Calculated properties

crystal & symmetry & system & theory & remark & result \\
\hline
WS2 multilayer (6 layers, AbA/BcB/AbA/BcB/CaC/AbA stacking, bottom to top) & - & atomic planes listed from the bottom, A/B/C for anions and a/b/c for cations & r2SCAN+rVV10 & - & lattice constant (fixed at the lone layer's) 3.173 Å; electrostatic potential step (vacuum above minus below) -162.9 mV; out-of-plane 2D polarization (positive upward) -1.442 pC/m \\
a-In2O3 & - & O atom (bonded to 3 In; 2.85 Å from the defect) at interstitial H (charge -1; as a hydroxyl; nearest metals In at 2.5 Å, In at 2.6 Å, In at 2.6 Å, In at 2.7 Å and In at 3.0 Å) & DFT (r2SCAN) & not checked against measurements; a learned potential made the glass; it may ionize in a larger cell; metals trap two of the electrons, and in HSE06 such forms are almost never as stable as charge +1; includes a lasting rearrangement of the glass; without the cell's charged background, about 0.2 eV higher per unit of positive charge; with the core hole its sign may differ & initial-state O 1s binding-energy shift (relative to its element's mean in the defect-free film) 0.06 eV; initial-state O 1s binding-energy shift (relative to the same atom without the defect) -0.07 eV \\
RuAl (ruthenium monoaluminide) & Pm-3m & Ca diffusing by the vacancy mechanism, substituting for Al, as a complex with a vacant Al site & optB86b-vdW on r2SCAN geometries & not checked against measurements; an upper bound; activation energies built on it missed their lab check & migration barrier (in all three dimensions) 3.46 eV; top of the highest hop in which the guest moves (above the lowest guest-vacancy pair) 2.38 eV \\
C vacancy with 2 N in place of 2 Si beside it near the interface of SiO2 on the polar faces of 4H-SiC & - & depth 3.8 Å in the 4H-SiC, SiO2 on Si-face (0001), interface 1 & hybrid DFT (HSE06) & one site in one model; the defect moves or rebonds away from this site; this method missed its lab check & isotropic C-13 hyperfine coupling of the atom with the most spin (charge state -3) 115.6 MHz \\
the reaction CH3CH2I* → CH3CHI* + H* on Ir(111) precovered with 7.8 Cl per nm² & - & 1.03 nm² cell & harmonic transition-state theory on r2SCAN+rVV10//rev-vdW-DF2 & the same calculation in rev-vdW-DF2 missed its lab check on clean surfaces' barriers; the barrier may be too high, as the path starts above the reactants' lowest state; the layer rearranges into a higher form than its reference, and a lower one may exist; the search may have missed a lower arrangement of the layer & log10 of the forward rate constant in s⁻¹ (200 °C) -3.2; log10 of the forward rate constant in s⁻¹ (300 °C) -0.5; log10 of the forward rate constant in s⁻¹ (400 °C) 1.4; log10 of the backward rate constant in s⁻¹ (300 °C, per site at unit coverages) 6.5; log10 of the reaction probability per collision from the gas (300 °C, if the layer doesn't block it) -12.6 \\
hydroxylated (0001) slab of hexagonal La2O3 bearing 10.0 OH per square nanometer of surface & - & reaction O-H* + WF6 → O-WF5* + HF (first ligand exchange), 1.20 nm² surface cell & transition-state theory on rev-vdW-DF2//r2SCAN+rVV10 & r2SCAN+rVV10 missed its lab check on barriers; a higher saddle may lie on the way; a more strongly bound state lies off this path; other bonds change too & log10 of the rate constant of crossing the barrier in s⁻¹ (from the adsorbed state, 100 °C) -0.6; log10 of the rate constant of crossing the barrier in s⁻¹ (from the adsorbed state, 200 °C) 1.9; log10 of the rate constant of crossing the barrier in s⁻¹ (from the adsorbed state, 300 °C) 3.5; log10 of the rate constant of crossing the barrier in s⁻¹ (from the adsorbed state, 400 °C) 4.5 \\
zinc-blende indium monophosphide & - & H–O complex (H_i–O_P), charge +1, spin 1/2, about C3v symmetry, nucleus: H with 1 O at 0.99 Å, part of the defect and with the most spin & hybrid DFT (HSE06) & this charge is never the stable one & principal ¹H hyperfine value (smallest in size) 19.2 MHz; principal ¹H hyperfine value (middle in size) -35.7 MHz; principal ¹H hyperfine value (largest in size) -35.7 MHz \\
reaction SiH3N(CH3)2* → N(CH3)2* + SiH3* on Si-terminated PtSi(011) (axes b < a < c) precovered with 3.8 PF3 per nm² & - & surface cell area 1.58 nm² & r2SCAN+rVV10//rev-vdW-DF2 & the same calculation in rev-vdW-DF2 missed its lab check on clean surfaces' barriers; the layer rearranges into a lower form than its reference; the barrier may be far too high, as the path may not begin at the reactant's lowest pose; counts from the reactant's rearranged layer; the top may be too high, as its layer is in a higher form than the reactant's & activation barrier from the adsorbed reactant 1.07 eV \\
Ta (elemental tantalum) & P4_2/mnm & Ag_i migration & PBEsol on r2SCAN geometries & not checked against measurements; a lower path may be missing & solution energy at the highest saddle (against bulk Ag) 5.18 eV \\
missing oxygen atom in the amorphous Ga2O3 network & - & average over sites & r2SCAN + transition-state theory & a learned potential made the glass; not checked against measurements & log10 of the lowest-barrier hop's rate per second (charge +2, the vacancy moves, at 100 °C) 4.6; log10 of the lowest-barrier hop's rate per second (charge +2, the vacancy moves, at 250 °C) 7.0; log10 of the lowest-barrier hop's rate per second (charge +2, the vacancy moves, at 400 °C) 8.2 \\
reaction Rh(cod)(Cp)* + O* → Rh(Cp)* + cyclo[CH(O)CH2CH2CHCHCH2CH2CH]* on Rh(111) precovered with 5.1 O per nm² & - & 1.57 nm² cell, cod: 1,5-cyclooctadiene & harmonic transition-state theory on rev-vdW-DF2 & this method missed its lab check on clean surfaces' barriers; the barrier may be too high, as the path starts above the reactants' lowest state; only an estimate, as no saddle converged; may be too fast, as any rise to the separated fragments isn't counted & log10 of the forward rate constant in s⁻¹ (200 °C, per site at unit coverages) -19.5; log10 of the forward rate constant in s⁻¹ (300 °C, per site at unit coverages) -13.9; log10 of the forward rate constant in s⁻¹ (400 °C, per site at unit coverages) -9.9 \\
zircon (ZrSiO4) & - & vacancy–F complex (V_Si–F_O), charge -3, atom: F with 2 Zr at 2.04 to 2.23 Å and 2 O at 2.41 to 2.59 Å, part of the defect & r2SCAN ΔSCF & such values missed their lab check, which had only other elements & core-level F 1s binding-energy shift (relative to F on O's site at charge +1) -4.39 eV; initial-state part of the F 1s shift (relative to F on O's site at charge +1) -3.88 eV; final-state (screening) part of the F 1s shift (relative to F on O's site at charge +1) -0.51 eV \\
monoclinic hafnium(IV) oxide & P2_1/c & In–Al complex (In_Hf–Al_Hf), charge -1, spin 1/2, about C1 symmetry, nucleus: Hf with 7 O at 2.07 to 2.21 Å, 3.13 Å from the atom with the most spin & hybrid DFT (HSE06) & this charge is never the stable one; the isotropic part lacks core polarization & principal ¹⁷⁷Hf hyperfine value (smallest in size) -7.19 MHz; principal ¹⁷⁷Hf hyperfine value (middle in size) -7.45 MHz; principal ¹⁷⁷Hf hyperfine value (largest in size) -8.27 MHz \\
the aqueous cleavage of the Si-Sn bond of SiH2(OH)-SnH3 (a cluster model of SiGeSn) by HF2⁻ & - & 3 further explicit waters, etchant at 1 mol/L, an alternative to the lowest path found, direct path with no adduct & ωB97M-V/SMD//B3LYP-D4 & this method missed its lab check & Gibbs energy barrier at 25 °C (largest rise from the reactants or any minimum reached first) 57.5 kJ/mol \\
near-interface V_Si in a SiO2/Si0.75Ge0.25(110) stack (Si0.75Ge0.25 strained to Si) & - & distance into Si0.75Ge0.25 from interface 1: 6.7 Å, first coordination shell of 2 Ge and 2 Si & HISS & one site in one model; the same calculation in HSE06 missed its lab check & effective correlation energy U (charge 0) 0.75 eV; effective correlation energy U (charge -1) 0.40 eV; effective correlation energy U (charge -2) 0.44 eV \\
amorphous mixed oxide of indium, gallium and zinc in the atomic proportions 1:1:2 & - & O atom (bonded to 1 In, 1 Ga and 1 Zn; 2.61 Å from the defect) at an O vacancy (charge +2; the missing O was bonded to 2 In and 2 Zn; nearest metals Zn at 1.8 Å, In at 2.3 Å, In at 2.3 Å, Zn at 2.8 Å and Ga at 3.3 Å) & DFT (r2SCAN) & not checked against measurements; a learned potential made the glass; without the cell's charged background, about 0.2 eV higher per unit of positive charge; with the core hole its sign may differ & initial-state O 1s binding-energy shift (relative to its element's mean in the defect-free film) 0.50 eV; initial-state O 1s binding-energy shift (relative to the same atom without the defect) 0.14 eV \\
Ta2C (ditantalum carbide) & P-3m1 & N bound to the C vacancy, N neighboring 6 Ta, incl. C vacancy formation, μ_N from N2(g), μ_C from pure C & DFT (r2SCAN) & not checked against measurements & solution energy (without zero-point energy) -0.78 eV; solution energy (with zero-point energy) -0.76 eV \\
MgZn7Se8 & F-43m & Pt on Mg's site, an ordered alloy & hybrid DFT (HSE06) & spin-orbit coupling matters here, and is left out; less sure for a partly filled d or f shell; the host's gap may be too narrow & transition level above valence band (+1/0) 0.71 eV; transition level below conduction band (+1/0) 1.78 eV; transition level above valence band (0/-1) 1.73 eV; transition level below conduction band (0/-1) 0.77 eV \\
OH/H-terminated Si(100)-(2×1) (one of each per dimer, all OH on the same side of the dimer row) & - & O atom (in C3HCoNO4; bonded to C; accepting an H bond from O; one of 3 alike) of reacted Co(CO)3(NO) (turned into C3HCoNO4 (with H from the slab, on Si)), surface coverage 0.85 nm⁻² & HSE06 ΔSCF on r2SCAN+rVV10 geometries & not checked against measurements; the surface is metastable, as it has a lower form; other products may be lower & core-level O 1s binding-energy shift (relative to O bonded to C in gaseous Co(CO)3(NO)) -2.64 eV \\
dissociation of adsorbed Si3H8 into SiH3SiHSiH3* and H* on Si-terminated TaSi2(10-12) bearing 7.9 CH3 per nm² & - & surface cell area 1.53 nm² & rev-vdW-DF2 & this method missed its lab check on clean surfaces' barriers; the surface itself rearranges; the layer rearranges into a higher form than its reference, and a lower one may exist; an adsorbed state may be short-lived; the layer has a lower arrangement that the search missed; the saddle has no imaginary mode on a rigid slab; counts from the reactant's rearranged layer; the top may be too high, as its layer is in a higher form than the reactant's; the saddle is mainly another motion than the bond's breaking; further bonds break past the saddle & reverse activation barrier from the separately adsorbed products 1.97 eV \\
aqueous-phase scission of the indium–oxygen bond in In(OH)F(H2O)-OIn(OH)2(H2O) (a molecular model for In2O3) by the F⁻ ion & - & 3 extra explicit H2O, [etchant] = 1 M, incoming ligand coordinates to the metal first & B3LYP-D4/C-PCM & this method missed its lab check; the metal has fewer neighbors than in many solids, so may react far more easily than its film; the metal may hold too few waters; ωB97M-V's barriers on metals are below measured ones; forms with a further bridge, which can be much lower, were left out & Gibbs energy rise at 25 °C (between the two points that set ωB97M-V's barrier) 32.6 kJ/mol \\
(Sr, Si)-codoped w-GaN with Sr on 25% and Si on 25% of cation sites & - & σ = 0, monodomain, single SQS configuration, Ga24Sr12Si12N48 & DFT (r2SCAN) & the same calculation in r2SCAN+rVV10 missed its lab check; functionals disagree widely & piezoelectric constant d33 -1.8 pm/V; piezoelectric constant d33,f of a clamped film (along c) -2.24 pm/V \\
TiSi2 & Cmcm & Ru on Si's site, the lowest of the inequivalent sites, rich limits set by the pure elements or spontaneous vacancies, ignoring other compounds & DFT (r2SCAN) & not checked against measurements & solution energy (Ti-rich, Ru from bulk Ru) -0.73 eV; solution energy (Si-rich, Ru from bulk Ru) -0.02 eV \\
Co-for-Si substitution at the Σ5 (210)[001] STGB of fluorite NiSi2 & - & one segregated atom for every 1.30 nm² of boundary & DFT-PBEsol & not checked against measurements; the fracture surfaces are metastable; the cut leaves faces that lie above the crystal's plain ones & Rice-Wang change in the work of separation per solute atom (negative if embrittling) (solute at its most stable site on either fracture surface) 0.34 eV \\
a free-standing (001) film of 4 cation layers cut from θ (C2/m) Al2O3 & - & indexed on a 11.8 × 2.9 × 5.6 Å cell, bare & HSE06 on r2SCAN+rVV10 geometries & not checked against measurements; it may have no barrier to the lower form; only metastable; the k-mesh can miss a band edge & electron affinity (from the bulk band edge, face with the higher vacuum level) 4.11 eV; electron affinity (from the bulk band edge, face with the lower vacuum level) 1.68 eV \\
α-MoO3 & Pnma & interstitial Cu & r2SCAN+rVV10 & - & distance from the Cu atom to its nearest neighbour, O (charge +3) 1.81 Å; distance from the Cu atom to its nearest neighbour, O (charge +2) 1.89 Å; distance from the Cu atom to its nearest neighbour, O (charge +1) 1.90 Å; distance from the Cu atom to its nearest neighbour, O (charge 0) 1.84 Å \\
V2AlC & P63/mmc & Sc on Al's site & optB86b-vdW on r2SCAN geometries & not checked against measurements & solution energy (against bulk Sc and bulk Al) 0.90 eV \\
diamond (carbon) & - & substitutional Zr atom, charge +1, spin 1/2, about Cs symmetry, nucleus: C with 4 C at 1.51 to 1.55 Å, 2.19 Å from the atom with the most spin, mean of 2 alike & DD-PBE0 on HSE06 geometries & - & isotropic ¹³C hyperfine coupling a 5.75 MHz; axial ¹³C hyperfine coupling b (A∥ = a + 2b) 2.11 MHz; net spin on the atom (in its Voronoi cell) 0.013 electrons \\
HF attack on a Si(OH)3-OSi(OH)3 cluster representing SiO2 with Si–O bond rupture in aqueous medium & - & plus 2 explicit H2O, etchant conc. 1 M, proceeding associatively on a path other than the lowest found & ωB97M-V/C-PCM//B3LYP-D4 & this method missed its lab check & Gibbs energy barrier at 25 °C (largest rise from the reactants or any minimum reached first) 78.2 kJ/mol \\
gallium zinc oxide (amorphous, 1 Ga per 5 Zn) & - & Zn atom (with a share of the trapped electrons; neighbours O at 2.01, 2.08 and 2.25 Å; nearest metal Zn at 2.52 Å; 2.78 Å from the defect) at interstitial H (charge -1; as a hydroxyl; nearest metals Zn at 2.5 Å, Zn at 2.5 Å, Zn at 2.8 Å, Zn at 2.9 Å and Ga at 3.0 Å) & LAK ΔSCF on r2SCAN geometries & not checked against measurements; a learned potential made the glass; metals trap two of the electrons, and in HSE06 such forms are almost never as stable as charge +1; includes a lasting rearrangement of the glass; without the cell's charged background, about 0.2 eV higher per unit of positive charge & core-level Zn 2p binding-energy shift (relative to its element's mean in the defect-free film) 0.64 eV \\
amorphous In-Ga-Zn oxide (In:Ga:Zn = 1:4:1) & - & O atom (bonded to 1 In, 1 Ga and 1 Zn at 1.88 to 2.04 Å), defect-free, quenched sample 7 & r2SCAN with semicore states & such values missed their lab check; a learned potential made the glass & quadrupole coupling C_Q of ¹⁷O 4.30 MHz \\
HfZrO4 (hafnium zirconate) & Pc & vacancy–Ta complex (V_O–Ta_Hf), polar orthorhombic phase, Hf and Zr in alternate (001) planes, charge -2, spin 1/2, on the O site with 1 Hf and 2 Zr at a mean 2.11 Å, about C1 symmetry, nucleus: O with 1 Hf at 2.05 Å, 1 Ta at 2.12 Å and 1 Zr at 2.15 Å, 2.12 Å from the atom with the most spin & r2SCAN on HSE06 geometries & the sign means little, as η is near 1 & quadrupole coupling eQVzz/h of ¹⁷O -1.94 MHz \\